Simulation summary

According to r²SCAN, Ca4PdPt in C2/c has an unscreened free-carrier plasma energy ħω_p of 2.14 eV, a lowest unscreened intraband plasma energy over electric-field directions of 1.89 eV, a lowest plasmon energy ħω_pl of 9.83 eV, a negative of the ratio of the real to the imaginary part of the permittivity at 633 nm of 0.95, a solar absorptance α$_s$ (opaque) of 38 % and a visible light transmittance of a 10 nm film of 52 %.

At the r²SCAN level, Al$_8$MgCa$_3$ in R3m shows an unscreened free-carrier plasma energy ħω_p of 5.97 eV, a lowest unscreened intraband plasma energy over electric-field directions of 5.77 eV, a lowest plasmon energy ħω_pl of 13.49 eV, a negative of the ratio of the real to the imaginary part of the permittivity at 633 nm of 0.46, a solar absorptance α$_s$ (opaque) of 30 % and a visible light transmittance of a 10 nm film of 21 %.

At the r²SCAN level, RhTiSi$_2$ in Pnma shows an unscreened free-carrier plasma energy ħω_p of 2.58 eV, a lowest unscreened intraband plasma energy over electric-field directions of 1.56 eV, a lowest plasmon energy ħω_pl of 20.31 eV, a solar absorptance α$_s$ (opaque) of 48 %, a visible light transmittance of a 10 nm film of 15 % and a spectral width of the hyperbolic regime of 0.00 eV.

According to r²SCAN, SrCu4BiP2 in P4/mmm has an unscreened free-carrier plasma energy ħω_p of 4.46 eV, a lowest unscreened intraband plasma energy over electric-field directions of 3.86 eV, a lowest plasmon energy ħω_pl of 14.80 eV, a solar absorptance α$_s$ (opaque) of 48 %, a visible light transmittance of a 10 nm film of 45 % and a spectral width of the hyperbolic regime of 0.00 eV.